orthorhombic TiGeO4 in No. 31 by PBEsol (remark: doubtful: two programs disagree under PBEsol) => Tr(κ_L)/3 at 300 K 11.37 W/(m K), κ_l,avg (300 K, no isotope scattering) 11.49 W/(m K)
purple plague (AuAl2) in Fm-3m by r2SCAN (remark: without LO-TO splitting) => ω_max(Γ) 264 cm^-1